Calculated properties

At the B3LYP-D4/C-PCM level, the first transition state in the aqueous cleavage of the Ta-N bond of TaO(OH)2-NHTaO(OH)2 (a cluster model of the oxidised surface of a nitride of Ta) by H2O2 (keeping its O-O bond) (3 further explicit waters, etchant at 1 mol/L, a path on which the metal first binds the new group; at this point: Ta-O forms) shows a magnitude of the imaginary vibrational frequency of 89 1/cm.

At the ωB97M-V/SMD//B3LYP-D4 with no outer waters level, the aqueous conversion of [Mo(C2H4NO2)(OH)3(H2O)] (distorted octahedral, triplet, ligand bound by 1 amine N and 1 carboxyl O) to [MoO(C2H4NO2)(OH)(H2O)] (trigonal bipyramidal, singlet, ligand bound by 1 amine N and 1 carboxyl O) (balanced by liquid water; ligand, in any protonation state: glycinate) (remark: not checked against measurements) shows a standard Gibbs free energy change at 25 °C of 3.2 kJ mol⁻¹.

At the ωB97M-V//r2SCAN+rVV10 level, the reaction Sn* + 4 F* + 2 iPrOH(g) → Sn vacancy + SnF2(OiPr)2(g) + 2 HF(g) at a top Sn atom (originally bonded to 5 O and 1 F) on fluorinated rutile SnO2(110), with 9.3 F per nm² (1.29 nm² cell) (remark: r2SCAN+rVV10 missed its lab check on which materials etch; sensitive to the slab's thickness) shows an energy change of the overall reaction per etched atom of 6.30 eV.

According to r2SCAN, C_O-K_i in α-quartz SiO2 (in its lowest form at each charge) (remark: not checked against measurements) has a P_min (q = -1, EF at VBM), lowest principal value of the elastic dipole tensor Pij (P > 0 for expansion) of 5.2 eV, an intermediate principal value of the elastic dipole tensor (positive = expansive) for charge state -1, Fermi level at the VBM of 5.8 eV and a largest principal elastic dipole component, q = -1, Fermi level referenced to and set at the VBM (positive sign for lattice dilation) of 11.3 eV.